DFT results

We ran DD-RSH-CAM on Cd at the Si position in beta-Si<sub>3</sub>N<sub>4</sub> (remark: this charge state isn't settled) and found that its nearest-neighbor Cd-N distance (charge state +1) is 2.03 angstrom, its Cd off-site displacement, q = +1 is 0.10 angstrom, its nearest-neighbor Cd-N distance (charge state 0) is 2.03 angstrom and its Cd off-site displacement, q = 0 is 0.13 angstrom.